Calculated properties

| crystal | symmetry | case | functional | result |
|---|---|---|---|---|
| rhombohedral AlBiO3 | #161 | (11-20) surface plane, film 5.4 angstroms in thickness | r²SCAN | electron affinity 2.33 eV |
| CuAgCd | Cmcm | - | GGA-PBE | mean distance from Ag to its 6 nearest neighbours 2.696 Å |